GGA-PBEsol predicts that AlB4N5 in Imm2 has a static dielectric constant of 8.2.
PET-OMAD-S+D3(BJ) (machine-learned potential) predicts that Sr4Br7Cl in Pm has a shear modulus (Hill average) of 10.61 GPa, a Young's modulus (Hill average) of 27.70 GPa, a highest zone-centre vibration of the computed cell of 183.4 cm⁻¹, an energy of mixing from SrBr2 and SrCl2 in the Pnma structure of 3.876 meV/atom, a Poisson's ratio (Hill average) of 0.305 and a longitudinal speed of sound in a polycrystal of 3.018 km/s.
PET-OMat-S (machine-learned potential) predicts that Nb<sub>4</sub>Co in I4/m has an elastic constant C44 of 24.50 GPa, a Poisson's ratio (Hill average) of 0.411, a longitudinal speed of sound in a polycrystal of 5.151 km/s, a transverse speed of sound in a polycrystal of 2.000 km/s and an elastic Debye temperature of 263.3 K.
r²SCAN-L predicts that VFe<sub>3</sub> in Pm-3m (remark: doubtful) has a density of states within about 0.2 eV of the Fermi level of 1.032 states/eV per atom, a mean Fermi velocity of 2.272 10⁵ m/s, a spin polarisation near the Fermi level of -81.47 % and a largest spin moment on one atom of 2.139 μB.